Simulation summary

| compound | symmetry | case | functional | remark | substitutional energy [eV] |
|---|---|---|---|---|---|
| AuGaZr | Pnma | Zn(Ga), 1 in 8 | PBEsol | doubtful: the cells may differ in a second way, such as a distortion that only some of them made, so their differences needn't come from the stated change | 1.1 |
| CuLaN4Zr2 | P2_1/m | Zn(Cu), 1 in 4 | PBEsol | doubtful: it relaxed to a cell whose proportions differ from the given one's by over 8% | -0.3 |
| L12-ordered CoPt3 | - | Zr(Pt), 1 in 24 | SevenNet-l3i5 (machine-learned potential) | - | -2.7 |
| CrSiTe3 | R-3 | B(Si), 1 in 6 | LDA | doubtful: it includes the strain energy of another functional's geometry | 0.5 |
| Ti3Zn3N | Fd-3m | Mn substituting for Ti, 1 in 12 | MACE-MPA-0 (machine-learned potential) | - | 1.3 |
| Ir3Ni5Si8 | Cm | Ru(Ir) (6-fold site), 1 in 6 | r²SCAN+SOC | doubtful: it includes the strain energy of another functional's geometry | 0.3 |
| AlBeGaSe4 | I-4 | In(Al), 1 in 8 | MACE-MPA-0+D3(BJ) (machine-learned potential) | - | 0.9 |
| Ag6F8Sr | R-3 | Cl(F) (7-fold site), 1 in 24 | HSE06 | doubtful: it includes the strain energy of another functional's geometry | 1.2 |
| FePd14Ta | P4/mmm | In(Pd) (site 4 of 5), 1 in 28 | MS-PBEl | doubtful: it includes the strain energy of another functional's geometry | -0.5 |
| GdNbO4 | C2/c | Te(Nb), 1 in 4 | r²SCAN | - | 7.8 |
| Sn2S3Te | - | Sb substituting for S (site 2 of 3) in a sheet, 1 in 18 | r²SCAN | - | 1.7 |
| BiSe3Si | R-3 | In(Si), 1 in 6 | MACE-MPA-0+D3(BJ) (machine-learned potential) | - | 0.8 |
| AlCuGaHf | Pmmm | Au(Ga), 1 in 8 | r²SCAN | - | 0.4 |
| Ag4Al3 | I4mm | Ni(Al) (site 3 of 3), 1 in 15 | HSE06 | - | -1.2 |
| S2Ta | R-3m | In(Ta), 1 in 8 | PET-MAD-S 1.6 (machine-learned potential) | doubtful: it includes the strain energy of another functional's geometry | 2.4 |
| InPd3 | Pm-3m | Fe(Pd), 1 in 24 | BEEF-vdW | doubtful: it includes the strain energy of another functional's geometry | 0.4 |
| In5GaSe6 | P3m1 | Al substituting for In (site 2 of 5), 1 in 20 | r²SCAN+rVV10 | - | -0.4 |
| NbTe4 | C2/c | Au substituting for Nb, 1 in 6 | N12 | doubtful: it includes the strain energy of another functional's geometry | 3.1 |
| Cd3ZnS4 | P-4m2 | Ga substituting for Cd (site 2 of 2), 1 in 12 | PET-MAD-S 1.6 (machine-learned potential) | - | 0.3 |
| Pt2Si2TiZr | P-4m2 | Ga(Si) (site 2 of 2), 1 in 8 | r²SCAN | - | 0.7 |
| NiZr3 | Cmcm | Cu(Ni), 1 in 6 | r²SCAN | - | 0.7 |
| Co2FeNi2 | I4mm | Pd(Co) (next to 8 Co and 4 Fe), 1 in 18 | r²SCAN+rVV10 | doubtful: it includes the strain energy of another functional's geometry | 0.3 |
| PSe3Sn | Pc | Si(P) (site 1 of 2), 1 in 8 | PET-MAD-S 1.6 (machine-learned potential) | - | -0.8 |
| kesterite Cu2GeS4Zn | I-4 | Na(Ge), 1 in 4 | MACE-MPA-0 (machine-learned potential) | - | 0.7 |
| Cu3Nb4 | Cmmm | Pt(Cu), 1 in 12 | SevenNet-0 (machine-learned potential) | - | -1.5 |
| delafossite AgInO2 | R-3m | Pt(In), 1 in 7 | r²SCAN | - | 3.8 |
| Pd3S2Sn2 | I2_13 | Sb(Sn), 1 in 8 | PBEsol | - | 0.3 |
| Si2GeSn | P1 | As substituting for Sn (next to 4 Si), 1 in 8 | PBEsol | - | -0.3 |
| Al5Pd | I4/mcm | Cd(Al) (9-fold site), 1 in 40 | PBEsol | - | 0.4 |
| AgInSe2 | R-3m | Be(In), 1 in 7 | BEEF-vdW | doubtful: it includes the strain energy of another functional's geometry | 0.6 |
| AsGa4NP2 | P-4m2 | Sn(P), 1 in 8 | PBEsol | - | 2.0 |
| Ag2CdSnTe4 | I-42m | Sb(Te), 1 in 16 | r²SCAN | - | 1.0 |